Simulation summary

crystal & symmetry & theory & min. Ta–1NN distance [Å] & maximum distance from Ta to its first-shell neighbors [Å] \\
\hline
monoclinic TaNb₃AsP₃ & Cm & DFT-PBEsol & 2.503 & 2.594 \\